DFT results

formula & system & method & remark & result \\
\hline
CH3CH(CH3)OH(a) → CH3CH(CH2)OH(a) + H(a) on the Mo(110) surface with a preadsorbed fluorine density of 10.7 atoms/nm² & 1.12 nm² of surface per periodic cell & RPBE//rev-vdW-DF2 & the layer has a lower arrangement that the search missed; the layer rearranges into a higher form than its reference, and a lower one may exist & activation energy from the adsorbed reactant 1.66 eV; transition-state destabilisation relative to the clean surface, both energies referenced to the gas (positive = less stable) 0.25 eV \\
surface reaction SiH2Cl2* → SiH2Cl* + Cl* over NiSi(111) (Ni/Si termination) at an iPr-dad coverage of 0.6 per nm² & 1.54 nm² cell, iPr-dad: 1,4-diisopropyl-1,4-diazabutadiene & optB88-vdW//rev-vdW-DF2 & the same calculation in rev-vdW-DF2 missed its lab check on clean surfaces' barriers; the path may rise further; only an estimate, as no saddle converged & activation energy from the adsorbed reactant 0.30 eV; ETS − E(separately adsorbed products) 1.71 eV; energy of the activated complex relative to the reactant in the gas phase -0.26 eV \\
reaction Ru(cyclo[CH2CHCHCHCHCH])(PhEt)* → Ru(PhEt)* + cyclo[CH2CHCHCHCHCH]* on Ru(0001) & PhEt: ethylbenzene & optB88-vdW//rev-vdW-DF2 & the same calculation in rev-vdW-DF2 missed its lab check; an adsorbate's ring lies on the surface, and has nearly left its metal; only an estimate, as no saddle converged & activation energy from the adsorbed reactant 0.21 eV \\
reaction chd* → cyclo[CH2CHCHCHCHCH]* + H* on Ir(111) precovered with 1.9 (EtCp) per nm² & 1.61 nm² cell, chd: 1,3-cyclohexadiene & RPBE//rev-vdW-DF2 & - & activation energy from the adsorbed reactant 0.62 eV \\
the reaction CF2C(O)O* → CF2* + CO2* on Rh(100) & - & optB88-vdW//rev-vdW-DF2 & the same calculation in rev-vdW-DF2 missed its lab check & activation energy from the adsorbed reactant 0.92 eV \\
reaction CoH(PF3)4* → CoH(PF3)3* + PF3* on Si-terminated CoSi2(111) precovered with 2.7 N(CH3)2 per nm² & 1.49 nm² of surface per periodic cell & optB88-vdW//rev-vdW-DF2 & the same calculation in rev-vdW-DF2 missed its lab check on clean surfaces' barriers & activation energy from the adsorbed reactant 1.23 eV; energy of the activated complex relative to the reactant in the gas phase 0.07 eV; transition-state destabilisation relative to the clean surface, both energies referenced to the gas (positive = less stable) -0.73 eV \\
the reaction Ni(dmap)* → Ni* + dmap* on Al-terminated NiAl(100) & dmap: 1-dimethylamino-2-propoxide & rev-vdW-DF2 & this method missed its lab check & activation energy from the adsorbed reactant 0.67 eV \\
reaction Al(CH3CH(CH2)CH3)(dmap)* → Al(dmap)* + CH3CH(CH2)CH3* on Al/Cu-terminated η2-CuAl(001) (axes b < c < a) & dmap: 1-dimethylamino-2-propoxide & optB88-vdW//rev-vdW-DF2 & the same calculation in rev-vdW-DF2 missed its lab check & activation energy from the adsorbed reactant 0.96 eV \\
fragmentation of adsorbed WOF4 into adsorbed WF4 and one oxygen adatom on the Si-terminated (112) face of tetragonal WSi2 with silicon predeposited at an areal density of 14.5 atoms/nm² & 1.24 nm² of surface per periodic cell & optB88-vdW//rev-vdW-DF2 & the same calculation in rev-vdW-DF2 missed its lab check on clean surfaces' barriers; an adsorbed state may be short-lived; the search may have missed a lower arrangement of the layer; only an estimate, as no saddle converged & activation energy from the adsorbed reactant 0.46 eV \\
decomposition of surface-bound SiH2 to surface-bound SiH and hydrogen adatom on Pt(111) & - & optB88-vdW//rev-vdW-DF2 & the same calculation in rev-vdW-DF2 missed its lab check; the saddle is mainly another motion than the bond's breaking & activation energy from the adsorbed reactant 0.04 eV \\
reaction (Cp)* → cyclo[CCHCHCHCH]* + H* on Mo/Si-terminated tetragonal MoSi2(110) & - & r2SCAN+rVV10//rev-vdW-DF2 & the same calculation in rev-vdW-DF2 missed its lab check & activation energy from the adsorbed reactant 0.97 eV \\
reaction Ru(acac)2(CO)2* → Ru(acac)(CO)2* + acac* on Al-terminated RuAl(100) precovered with 1.9 CH3CH(CH2)CH3 per nm² & 1.61 nm² cell, acac: acetylacetonate & rev-vdW-DF2 & this method missed its lab check on clean surfaces' barriers & activation energy from the adsorbed reactant 0.16 eV \\